ωB97M-V/C-PCM//B3LYP-D4 predicts that the aqueous cleavage of the Si-Si bond of SiH(GeH3)(SiH3)-SiH3 (a cluster model of SiGe) by OH⁻ (3 further explicit waters, etchant at 1 mol/L, associative path) (remark: this method missed its lab check; the change with temperature is unreliable) has a log10 of the Eyring rate constant per bond (s⁻¹) at 80 °C and 1 M etchant of 3.9.
PBE0-D3(BJ)/SMD//B3LYP-D4 gives the reaction of NH3 with Zr(OH)3–OZr(OH)3 (model compound for ZrO2) that cleaves the Zr–O linkage in aqueous solution (extra explicit waters: 3, etchant: 1 M, path: new group binds to the metal first) (remark: this method missed its lab check; the change with temperature is unreliable; the metal has fewer neighbors than in many solids, so may react far more easily than its film; the metal may hold too few waters; ωB97M-V's barriers on metals are below measured ones; forms with a further bridge, which can be much lower, were left out) a log10 of the Eyring rate constant per bond (s⁻¹) at 80 °C and 1 M etchant of 4.1.
r2SCAN-D4/SMD//B3LYP-D4 gives the aqueous cleavage of the Si-N bond of SiF3-N(SiH3)2 (a cluster model of silicon nitride) by HF with acetic acid (3 further explicit waters, etchant at 1 mol/L, its parts already together, associative path) (remark: this method missed its lab check; the change with temperature is unreliable; ωB97M-V's Si-N barriers are far below those from measured etch rates) a log₁₀(k_TST/s⁻¹) per bond (80 °C, [preassociated etchant] = 1 M) of 7.4.
r2SCAN-D4/SMD//B3LYP-D4 predicts that the aqueous cleavage of the Ti-O bond of TiF3-OTi(OH)3 (a cluster model of TiO2) by acid hydrolysis with H3O⁺ (3 further explicit waters, etchant at 1 mol/L, hydrolysis) (remark: this method missed its lab check; the change with temperature is unreliable; probably too high, as the hydronium must stay beside the bond; the metal has fewer neighbors than in many solids, so may react far more easily than its film; the metal may hold too few waters; ωB97M-V's barriers on metals are below measured ones; forms with a further bridge, which can be much lower, were left out) has a log10 of the Eyring rate constant per bond (s⁻¹) at 80 °C and 1 M etchant of 4.9 and a log10 of the Eyring rate constant per bond (s⁻¹) at 160 °C and 1 M etchant of 5.0.
ωB97M-V/C-PCM//B3LYP-D4 gives Si-O bond cleavage in SiF3-OB(OH)2 (a borosilicate glass cluster model) by HF with H3O⁺ in aqueous solution (associative mechanism, 3 additional explicit waters, preformed etchant complex at 1 mol/L) (remark: this method missed its lab check; the change with temperature is unreliable) a log₁₀(k_TST/s⁻¹) per bond (80 °C, [preassociated etchant] = 1 M) of 1.1.
PBE0-D3(BJ)/SMD//B3LYP-D4 predicts that aqueous-phase Ge–H bond breaking by the H2F3⁻ ion in GeH(GeH3)2-H (a molecular model of germanium) (direct reaction in 1 M etchant without forming an adduct, 3 extra explicit solvent waters) (remark: this method missed its lab check; the change with temperature is unreliable; ωB97M-V's barriers for Ge and SiGe are far above those from measured etch rates) has a log10 of the Eyring rate constant per bond (s⁻¹) at 80 °C and 1 M etchant of -8.7.
DLPNO-CCSD(T)/CBS//B3LYP-D4 plus ωB97M-V/SMD solvation predicts that Si-H bond cleavage in SiH(SiH3)2-H (Si cluster model) by aqueous F⁻ (1 further explicit water, etchant at 1 mol/L, associative path) (remark: this method missed its lab check; the change with temperature is unreliable; with so few waters the separated reactants lie too high, so the etchant seems too reactive) has a log10 of the Eyring rate constant per bond (s⁻¹) at 80 °C and 1 M etchant of 0.4.
LC-ωPBE-D3(BJ)/SMD//B3LYP-D4 gives the aqueous oxidation of the Si-Si bond of Si(OSiH3)3-SiH3 (a cluster model of silicon under its native oxide) by peracetic acid (1 M etchant, +3 explicit H2O, multi-step oxidation) (remark: this method missed its lab check; the change with temperature is unreliable) a log10 of the Eyring rate constant per bond (s⁻¹) at 80 °C and 1 M etchant of -3.8.
r2SCAN-D4/SMD//B3LYP-D4 gives the aqueous-phase hydrolysis of the Ga-P linkage by H3O⁺ in the GaCl2(H2O)-PH2 cluster representing GaP (hydrolytic pathway, 1 M etchant, 3 added explicit waters) (remark: this method missed its lab check; the change with temperature is unreliable; the metal has fewer neighbors than in many solids, so may react far more easily than its film; the metal may hold too few waters; ωB97M-V's barriers on metals are below measured ones) a log10 of the Eyring rate constant per bond (s⁻¹) at 80 °C and 1 M etchant of 4.8 and a log10 of the Eyring rate constant per bond (s⁻¹) at 160 °C and 1 M etchant of 4.3.
ωB97M-V/C-PCM//B3LYP-D4 predicts that the wet-etch step in which aqueous HF2⁻ breaks the Ta-O bond of the Ta2O5 cluster model TaO(OH)2-OTaO(OH)2 (extra explicit waters: 3, etchant: 1 M, path: new group binds to the metal first) (remark: this method missed its lab check; the change with temperature is unreliable; rough, as its top isn't a saddle; the metal has fewer neighbors than in many solids, so may react far more easily than its film; the metal may hold too few waters; ωB97M-V's barriers on metals are below measured ones; forms with a further bridge, which can be much lower, were left out) has a log10 of the Eyring rate constant per bond (s⁻¹) at 80 °C and 1 M etchant of -3.8.
r2SCAN-D4/SMD//B3LYP-D4 predicts that the scission of the Si-N bond of Si(NH2)3-NH2 (a Si3N4 model cluster) by HF2⁻ in aqueous solution (3 extra explicit H2O, [etchant] = 1 M, associative pathway) (remark: this method missed its lab check; the change with temperature is unreliable; ωB97M-V's Si-N barriers are far below those from measured etch rates) has a log10 of the Eyring rate constant per bond (s⁻¹) at 80 °C and 1 M etchant of 7.6.
PBE0-D3(BJ)/SMD//B3LYP-D4 predicts that the Si-Br cleavage reaction between the HF2⁻ anion and halogen-etched silicon in aqueous media (cluster model: SiH2(SiH3)-Br) (3 extra explicit H2O, [etchant] = 1 M, associative pathway) (remark: this method missed its lab check; the change with temperature is unreliable; rough, as its top isn't a saddle) has a log10 of the Eyring rate constant per bond (s⁻¹) at 80 °C and 1 M etchant of 6.6.
r2SCAN-D4/SMD//B3LYP-D4 gives the aqueous cleavage of the Al-O bond of Al(OH)2(H2O)-OSi(OH)3 (a cluster model of a silicate of Al) by H3PO4 (3 further explicit waters, etchant at 1 mol/L, a path on which the metal first binds the new group) (remark: this method missed its lab check; the change with temperature is unreliable; the metal has fewer neighbors than in many solids, so may react far more easily than its film; the metal may hold too few waters; ωB97M-V's barriers on metals are below measured ones; forms with a further bridge, which can be much lower, were left out) a log10 of the Eyring rate constant per bond (s⁻¹) at 80 °C and 1 M etchant of 7.8 and a log10 of the Eyring rate constant per bond (s⁻¹) at 160 °C and 1 M etchant of 8.8.
LC-ωPBE-D3(BJ)/SMD//B3LYP-D4 gives the aqueous oxidation of the Al-Sb bond of Al(OH)2(H2O)-SbH2 (a cluster model of AlSb) by Br2 (3 further explicit waters, etchant at 1 mol/L, one-step oxidation) (remark: this method missed its lab check; the change with temperature is unreliable; the metal has fewer neighbors than in many solids, so may react far more easily than its film; the metal may hold too few waters; ωB97M-V's barriers on metals are below measured ones) a log10 of the Eyring rate constant per bond (s⁻¹) at 80 °C and 1 M etchant of 5.6.
r2SCAN-D4/SMD//B3LYP-D4 gives the oxidative attack of H2O2 together with NH3 on the Si–Si bond of the silicon model cluster Si(SiH3)2(OH)-SiH3 in water (1 mol dm⁻³ preassociated etchant, 3 further water molecules treated explicitly, oxidation in more than one elementary step) (remark: this method missed its lab check; the change with temperature is unreliable) a log₁₀(k_TST/s⁻¹) per bond (80 °C, [preassociated etchant] = 1 M) of 4.5.
r2SCAN-D4/SMD//B3LYP-D4 predicts that the aqueous cleavage of the Si-N bond of Si(NH2)2F-NHSiH3 (a cluster model of silicon nitride) by HF2⁻ (1 further explicit water, etchant at 1 mol/L, associative path) (remark: this method missed its lab check; the change with temperature is unreliable; probably overstates the barrier, as another protonated group would leave first; with so few waters the separated reactants lie too high, so the etchant seems too reactive; ωB97M-V's Si-N barriers are far below those from measured etch rates) has a log10 of the Eyring rate constant per bond (s⁻¹) at 80 °C and 1 M etchant of 6.1.
ωB97M-V/C-PCM//B3LYP-D4 predicts that the aqueous cleavage of the Hf-O bond of Hf(OH)3-OTi(OH)3 (a cluster model of doped or mixed HfO2) by H2O2 (keeping its O-O bond) (3 further explicit waters, etchant at 1 mol/L, a path on which the metal first binds the new group) (remark: this method missed its lab check; the change with temperature is unreliable; the metal has fewer neighbors than in many solids, so may react far more easily than its film; the metal may hold too few waters; ωB97M-V's barriers on metals are below measured ones; forms with a further bridge, which can be much lower, were left out) has a log10 of the Eyring rate constant per bond (s⁻¹) at 80 °C and 1 M etchant of -1.9.
r2SCAN-D4/SMD//B3LYP-D4 gives Si(OH)3–OSi(OH)3 + H2O (aqueous Si–O cleavage, SiO2 cluster model) (in neat water with 2 additional explicit waters, associative route) (remark: this method missed its lab check; the change with temperature is unreliable) a log10(k_Eyring/s⁻¹) per bond at 80 °C in pure water of 0.1 and a log10(k_Eyring/s⁻¹) per bond at 160 °C in pure water of 0.4.
LC-ωPBE-D3(BJ)/SMD//B3LYP-D4 gives Si–Cl bond cleavage by F⁻ in SiH(SiH3)2–Cl (a cluster model of halogen-etched silicon) in aqueous solution (3 extra explicit H2O, [etchant] = 1 M, associative pathway) (remark: this method missed its lab check; the change with temperature is unreliable; rough, as its top isn't a saddle) a log10 of the Eyring rate constant per bond (s⁻¹) at 80 °C and 1 M etchant of 6.0.
PBE0-D3(BJ)/SMD//B3LYP-D4 gives the oxidation of the Ge–Ge bond in the germanium cluster model GeH(GeH3)(OH)–GeH3 by peracetic acid in aqueous solution (1 M etchant, +3 explicit H2O, multi-step oxidation) (remark: this method missed its lab check; the change with temperature is unreliable; ωB97M-V's barriers for Ge and SiGe are far above those from measured etch rates) a log10 of the Eyring rate constant per bond (s⁻¹) at 80 °C and 1 M etchant of -2.4.
r2SCAN-D4/SMD//B3LYP-D4 predicts that the aqueous cleavage of the Si-Si bond of Si(OH)3-SiH3 (a cluster model of silicon) by water (4 further explicit waters, in pure water, associative path) (remark: this method missed its lab check; the change with temperature is unreliable) has a log10(k_Eyring/s⁻¹) per bond at 80 °C in pure water of -1.1 and a log10(k_Eyring/s⁻¹) per bond at 160 °C in pure water of -0.3.
r2SCAN-D4/SMD//B3LYP-D4 predicts that the aqueous cleavage of the P-O bond of PO(OH)2-OSi(OH)3 (a cluster model of phosphosilicate glass) by OH⁻ (3 further explicit waters, etchant at 1 mol/L, direct path with no adduct) (remark: this method missed its lab check; the change with temperature is unreliable) has a log10 of the Eyring rate constant per bond (s⁻¹) at 80 °C and 1 M etchant of -5.1.
ωB97M-V/C-PCM//B3LYP-D4 predicts that the aqueous cleavage of the Si-C bond of Si(CH2SiH3)F2-CH2SiH3 (a cluster model of SiC or SiCO) by HF2⁻ (3 further explicit waters, etchant at 1 mol/L, associative path) (remark: this method missed its lab check; the change with temperature is unreliable) has a log10 of the Eyring rate constant per bond (s⁻¹) at 80 °C and 1 M etchant of -10.5.
DLPNO-CCSD(T)/CBS//B3LYP-D4 plus ωB97M-V/SMD solvation predicts that the SiF3-NHSiH3 + H3O⁺ acid hydrolysis reaction in water (Si–N cleavage, silicon nitride cluster model) (3 extra explicit H2O, [etchant] = 1 M, associative pathway) (remark: this method missed its lab check; the change with temperature is unreliable; probably too high, as the hydronium must stay beside the bond; ωB97M-V's Si-N barriers are far below those from measured etch rates) has a log10 of the Eyring rate constant per bond (s⁻¹) at 80 °C and 1 M etchant of 1.9 and a log10 of the Eyring rate constant per bond (s⁻¹) at 160 °C and 1 M etchant of 2.0.